[GGA-PBEsol] MgFe6Ge6 [P6/mmm], (10-11) surface, 3.8 Å film: density of states within about 0.2 eV of the Fermi level = 0.636 states/eV per atom, spin polarisation near the Fermi level = -27.29 %, largest spin moment on one atom = 2.171 μB
[r2SCAN meta-GGA] Ti2ZnN(10-10) slab [P6_3/mmc], 7.8 Å thin film: density of states within about 0.2 eV of the Fermi level = 0.778 states/eV per atom
[optB88-vdW] HfTiN2(11-20) slab [P6_3/mmc], 4.6 Å thin film: density of states within about 0.2 eV of the Fermi level = 0.657 states/eV per atom
[r²SCAN+rVV10] Ti2CoNi2Si4(11-20) slab [P3m1], 3.8 Å thin film: density of states within about 0.2 eV of the Fermi level = 0.688 states/eV per atom
[r2SCAN meta-GGA] Ni2GaGe2(100) slab [Pmmn], 4.0 Å thin film: density of states within about 0.2 eV of the Fermi level = 0.523 states/eV per atom
[r²SCAN+SOC] Pd4Cu3Sn2 [C2/m]: density of states within about 0.2 eV of the Fermi level = 0.280 states/eV per atom
[r²SCAN+rVV10] MgCu5 [R32]: density of states within about 0.2 eV of the Fermi level = 0.288 states/eV per atom
[r²SCAN+SOC] ZrGa2Al3(001) slab [C2/c], 15.6 Å thin film: density of states within about 0.2 eV of the Fermi level = 0.266 states/eV per atom
[HSE12s] IrNiCu2(110) slab [P4mm], 9.2 Å thin film: density of states within about 0.2 eV of the Fermi level = 0.702 states/eV per atom
[DFT-LDA] Ca3Zn [Pnma], (100) surface, 3.9 Å film: density of states within about 0.2 eV of the Fermi level = 0.733 states/eV per atom
[HSEsol] Hf3Ru2Ir(101) slab [P4/mmm], 9.2 Å thin film: density of states within about 0.2 eV of the Fermi level = 0.338 states/eV per atom
[r²SCAN+SOC] La3Si2C2 [I4/mmm]: density of states within about 0.2 eV of the Fermi level = 0.655 states/eV per atom